HSE06 predicts that a nearest-neighbor Ga_Al–Li_Al pair in w-aluminum nitride (charge -1, spin 1/2, about Cs symmetry, nucleus: N with 3 Al at 1.82 to 1.84 Å and 1 Li at 1.95 Å, 3.36 Å from the atom with the most spin) has an isotropic hyperfine parameter A_iso of ¹⁴N of 1.59 MHz, an axial part b of the ¹⁴N hyperfine interaction (A∥ = a_iso + 2b) of 1.23 MHz, a ¹⁴N nuclear quadrupole coupling constant of -0.62 MHz, a quadrupole asymmetry parameter of 0.60, a net spin within the atom's Voronoi cell of 0.021 electrons and a N_s↑ − N_s↓ in the atom's PAW sphere of 0.001 electrons.